Calculations on a surface Hf atom (bonded to 6 O, and to Br of the adsorbate; 1.1 Å below the adsorbate-free surface's top heavy atom) beside reacted HBr (split into Br (on Hf) and H (on O)) on hydroxylated (001) surface of monoclinic HfO$_2$ with 7.6 bridging OH groups per nm² (0.95 nm⁻² coverage) with r2SCAN on r2SCAN+rVV10 geometries (remark: other products may be lower) yield an initial-state Bader charge of Hf (no core hole) of 2.64 e and a Bader charge of Hf with the core hole (hole charge included) of 2.75 e.